Calculated properties

Formula  Symmetry  Theory  Result
YMg<sub>3</sub>NiSi<sub>2</sub>  P4/nmm, #129  GGA-PBE  D<sub>calc</sub> 3.50 g cm⁻³; cohesive energy per atom 3.64 eV per atom; density of states at the Fermi energy 0.38 per eV per atom
SnBi<sub>2</sub>  R-3m, #166  r²SCAN  D<sub>calc</sub> 7.85 g cm⁻³; decomposition energy ΔE<sub>d</sub> (compound minus competing phases) 39 meV atom⁻¹; cohesive energy per atom 2.57 eV per atom; density of states at the Fermi energy 0.09 per eV per atom
ordered Rb<sub>0.75</sub>Li<sub>0.25</sub>SbO<sub>3</sub>  R3, #146  r²SCAN  D<sub>calc</sub> 4.73 g cm⁻³; decomposition energy ΔE<sub>d</sub> (compound minus competing phases) 16 meV atom⁻¹; cohesive energy per atom 4.16 eV per atom
MgMn<sub>3</sub>As<sub>2</sub>  P4/nmm, #129  r²SCAN  D<sub>calc</sub> 5.66 g cm⁻³; decomposition energy ΔE<sub>d</sub> (compound minus competing phases) 37 meV atom⁻¹; cohesive energy per atom 3.28 eV per atom; density of states at the Fermi energy 0.31 per eV per atom
Ba<sub>2</sub>Mn<sub>3</sub>P<sub>2</sub>O<sub>2</sub>  I4/mmm, #139  r²SCAN  D<sub>calc</sub> 5.26 g cm⁻³; decomposition energy ΔE<sub>d</sub> (compound minus competing phases) -1 meV atom⁻¹; cohesive energy per atom 4.58 eV per atom; density of states at the Fermi energy 0.27 per eV per atom
CsCuF<sub>3</sub>  I4/mcm, #140  r²SCAN  D<sub>calc</sub> 5.14 g cm⁻³; decomposition energy ΔE<sub>d</sub> (compound minus competing phases) -5 meV atom⁻¹; cohesive energy per atom 3.80 eV per atom
SrOs2P2  I4/mmm  r2SCAN+rVV10  D<sub>calc</sub> 9.56 g cm⁻³; decomposition energy ΔE<sub>d</sub> (compound minus competing phases) -49 meV atom⁻¹; cohesive energy per atom 5.98 eV per atom; density of states at the Fermi energy 0.34 per eV per atom
V<sub>5</sub>W<sub>5</sub>Ge<sub>2</sub>C<sub>8</sub>  R3m, #160  r²SCAN  D<sub>calc</sub> 10.92 g cm⁻³; decomposition energy ΔE<sub>d</sub> (compound minus competing phases) 34 meV atom⁻¹; cohesive energy per atom 6.93 eV per atom; density of states at the Fermi energy 0.42 per eV per atom